vdW-DF-C09 predicts that L10 IrMn (P4/mmm) (+2.25% uniaxial strain along [001]) has a density of states within about 0.4 eV of the Fermi energy of 1.119 states/eV per atom and a max. atomic spin moment ms of 2.538 μ_B.